Computed values

[CCSD(T)//ωB97X-D3(BJ)] gas-phase ion-pair formation e⁻ + SiMe3Cl → SiMe2Cl⁺ + CH3⁻ + e⁻ (remark: not checked against measurements): thermochemical reaction threshold ΔE(0 K) = 10.64 eV